Computed values

- O-site C with added F close to the a-SiO2/a-InGaZnO4 interface, 5.4 Å into the amorphous InGaZnO4 from interface 1: DFT-r2SCAN (remark: one site in one model; includes a wider rearrangement of the stack; an unsure charge correction; its depth differs with its charge; not checked against measurements) Eb(F) at EF = EC of a-InGaZnO4 (vs. free F atom, Eb > 0 means bound) 5.75 eV